DFT results

[r²SCAN] monoclinic hafnium oxide in P21/c, Nb dopant on a Hf site adjacent to a Mg dopant on a Hf site (NbHf–MgHf), charge -1, atom: Nb with 7 O at 1.87 to 2.27 Å, part of the defect: ground-state partial charge on niobium from Bader analysis = 2.81 e
[r²SCAN] substitutional niobium on an nickel site in a-Ni50Ta50, site-averaged (remark: a learned potential made the glass): Bader partial charge of niobium = 0.52 e, Nb Bader volume = 15.0 Å3, magnetic moment on Nb = 0 Bohr magnetons, shortest interatomic distance from Nb = 2.43 Å
[r²SCAN] substitutional niobium on an nickel site in a-Ni60Nb40, site-averaged (remark: a learned potential made the glass): Bader partial charge of niobium = 0.51 e, Nb Bader volume = 15.2 Å3, magnetic moment on Nb = 0 Bohr magnetons, shortest interatomic distance from Nb = 2.46 Å
[r²SCAN] cubic titanium carbide in Fm-3m, Nb_i diffusion: Bader charge on Nb in the most stable configuration = 1.96 e, magnetic moment of Nb in the lowest-energy state = 0 Bohr magnetons, relaxation volume in the lowest-energy state = 25.2 Å3, minimum Nb-C distance in the ground state = 2.15 Å
[r²SCAN] amorphous Cu50Zr50 with one added Nb atom, initially placed in the largest voids and relaxed, averaged over sites (remark: a learned potential made the glass): Bader effective charge of Nb at its stable site, positive for electron loss = -0.55 e, Bader volume of Nb at its equilibrium site = 22.4 Å3, Nb magmom, relaxed site = 0 Bohr magnetons, shortest Nb–X distance (X = any atom), relaxed geometry = 2.55 Å
[r²SCAN] TaSi2 in P6222, Nb on Ta's site: partial charge on niobium from Bader analysis = 0.90 e, magnetic moment on the Nb atom = 0 Bohr magnetons, Ω_rel = 0.4 Å3, d_min(Nb-Si) = 2.60 Å, d_min(Nb-Ta) = 3.24 Å
[r2SCAN+rVV10] single Nb atom on unsupported 1H-phase WSe2 monolayer with a W vacancy and three of the Se atoms bonded to it also missing, cut from the upper face, adsorption minimum, atom coming from beneath the sheet: Bader partial charge of niobium = 1.20 e, Hirshfeld magnetic moment of Nb = 0.04 Bohr magnetons, total magnetization = 1 Bohr magnetons, d_min(Nb–Se) = 2.52 Å, d_min(Nb–W) = 3.08 Å